TiFeNiPt in Pmmm by r2SCAN with spin–orbit coupling → magnetocrystalline anisotropy constant 0.99 MJ/m³, magnetic anisotropy energy (MAE) 0.32 meV per magnetic atom, μ₀H_a 5.9 T
Mn-Al compound Mn3Al5 in Cmmm by r2SCAN with spin–orbit coupling → magnetocrystalline anisotropy constant 0.031 MJ/m³, magnetic anisotropy energy (MAE) 0.0073 meV per magnetic atom
chromium tantalum selenide (Cr2TaSe6) in C2/m by r2SCAN with spin–orbit coupling → magnetocrystalline anisotropy constant 0.021 MJ/m³, magnetic anisotropy energy (MAE) 0.013 meV per magnetic atom
manganese titanium telluride (MnTi2Te6) in C2/m by r2SCAN with spin–orbit coupling → magnetocrystalline anisotropy constant 0.41 MJ/m³, magnetic anisotropy energy (MAE) 0.63 meV per magnetic atom